Computed values

zincblende gallium phosphide [No. 216], Al on the Ga site (AlGa), neutral charge state by DFT (PBEsol) => Al–P distance to the 4 nearest P neighbors 2.36 Å, Al–P bond-stretching stiffness for each of the 4 P atoms closest to Al 6.6 eV/Å²